Calculated properties

ordered AlSb0.75As0.25 (P-43m), substitutional Cd impurity at the Al site (Cd(Al)), alloy with an ordered atomic arrangement / DD-RSH-CAM (remark: spin-orbit coupling matters here, and is left out; not converged with the cell's size; this method missed its lab check) / transition level above valence band (0/-1): 0.11 eV / transition level below conduction band (0/-1): 1.36 eV
ordered Hf0.5Zr0.5O2 (P-1), substitutional Rh impurity at the Zr site (Rh(Zr)), alloy with an ordered atomic arrangement / HSE06 (remark: less sure for a partly filled d or f shell; the host's gap may be too narrow) / transition level above valence band (+1/0): 0.93 eV / transition level below conduction band (+1/0): 4.52 eV / transition level above valence band (0/-1): 1.79 eV / transition level below conduction band (0/-1): 3.66 eV
trigonal yttrium oxyfluoride, Pd interstitial (Pd(i)) / r²SCAN with HSE06 band edges (remark: a lower state may be missing; less sure for a partly filled d or f shell; the host's gap may be too narrow) / transition level above valence band (+2/+1): 2.15 eV / transition level below conduction band (+2/+1): 4.49 eV / transition level above valence band (+1/0): 3.28 eV / transition level below conduction band (+1/0): 3.36 eV / transition level above valence band (0/-2): 5.64 eV / transition level below conduction band (0/-2): 1.00 eV
sphalerite (zinc sulphide), substitutional Ti impurity at the Zn site (Ti(Zn)) / G0W0@r²SCAN + r²SCAN relaxation energies (remark: less sure for a partly filled d or f shell; the host's gap may be too narrow; not converged with the cell's size; not checked against measurements) / transition level above valence band (+2/+1): 1.22 eV
ordered Ga0.75Al0.25P (P-43m), substitutional Zn impurity at the Ga site (Zn(Ga)), alloy with an ordered atomic arrangement / r²SCAN with HSE06 band edges + a hydrogenic model with r²SCAN's band mass (remark: this method missed its lab check) / transition level above valence band (0/-1): 0.08 eV / transition level below conduction band (0/-1): 2.21 eV
one W atom incorporated in the a-SiC:H network with 42% H, mean of per-cell minimum-energy sites / r2SCAN (remark: not checked against measurements; the glass is a bond-switching model; an electronic state is unsure; inside a band) / transition level above valence band (+2/+1): -0.12 eV
monoclinic hafnia (P21/c), defect pair of a substitutional Si impurity at the Hf site and a substitutional Sn impurity at the Hf site (Si(Hf)–Sn(Hf)), lowest-energy structure taken separately for each charge / r2SCAN (remark: not checked against measurements) / transition level above valence band (+1/0): 0.16 eV / pressure coefficient of the transition level's height above the valence band (+1/0): -4 meV/GPa / pressure coefficient of the transition level's depth below the conduction band (+1/0): 10 meV/GPa
ordered Ga0.125Al0.875N (Cm), substitutional Ba impurity at the Al site (Ba(Al)), ordered compound, not a random alloy, Wyckoff site 2a, 4 × N at d_avg = 1.90 Å / DD-RSH-CAM (remark: a lower state may be missing; this method missed its lab check) / transition level above valence band (0/-1): 2.23 eV / transition level below conduction band (0/-1): 3.76 eV
1T-hafnium disulphide, Pt interstitial (Pt(i)) / r²SCAN+rVV10 with HSE06 band edges (remark: a lower state may be missing; spin-orbit coupling matters here, and is left out; less sure for a partly filled d or f shell) / transition level above valence band (+2/0): 0.66 eV / transition level below conduction band (+2/0): 1.20 eV
Si2CN4 (silicon carbodiimide nitride) (Aea2), substitutional La impurity at the Si site (La(Si)) / DD-RSH-CAM (remark: the carriers may be the host's own; less sure for a partly filled d or f shell; this method missed its lab check) / transition level above valence band (0/-1): 2.12 eV / transition level below conduction band (0/-1): 5.33 eV
hafnon (hafnium orthosilicate), Fe interstitial (Fe(i)) / G0W0@r²SCAN + r²SCAN relaxation energies (remark: a lower state may be missing; less sure for a partly filled d or f shell; a charge may not be stable; the host's gap may be too narrow; not converged with the cell's size; not checked against measurements) / transition level above valence band (-1/-2): 6.27 eV
Mg3CdTe4 (P-43m), Pb on Mg's site, an ordered alloy / G0W0@r²SCAN + r²SCAN+rVV10 relaxation energies (remark: spin-orbit coupling matters here, and is left out; a charge may not be stable; the host's gap may be too narrow; not converged with the cell's size; not checked against measurements) / transition level above valence band (+2/+1): 0.50 eV
an extra Ca atom in amorphous Al3O3N, mean over cells' lowest sites / PBEsol on r²SCAN geometries (remark: not checked against measurements; a learned potential made the glass; a charge between them is left out, as it didn't stay on the guest) / transition level above valence band (+2/0): 2.49 eV
Si substituting for Se in free-standing monolayer 1T-ZrSe2 / r²SCAN+rVV10 + SOC (remark: one charge is never the lowest in HSE06 (negative U); such values missed their lab check) / transition level above valence band (-1/-2): 0.70 eV / transition level below conduction band (-1/-2): -0.01 eV / transition level relative to the vacuum level (-1/-2): -5.14 eV
α-quartz silicon dioxide, defect pair of a substitutional Al impurity at the Si site and a H interstitial (Al(Si)–H(i)), lowest-energy structure taken separately for each charge / HSEsol (remark: not checked against measurements) / transition level above valence band (+1/0): 0.18 eV / pressure coefficient of the transition level's height above the valence band (+1/0): -4 meV/GPa / pressure coefficient of the transition level's depth below the conduction band (+1/0): 108 meV/GPa
ordered ZnSe0.25S0.75 (P-43m), Al interstitial (Al(i)), alloy with an ordered atomic arrangement / DD-RSH-CAM (remark: a lower state may be missing; a charge may not be stable; the guest may have taken a host atom's site; this method missed its lab check) / transition level above valence band (+3/+2): 2.17 eV / transition level below conduction band (+3/+2): 1.54 eV / transition level above valence band (+2/+1): 2.28 eV / transition level below conduction band (+2/+1): 1.43 eV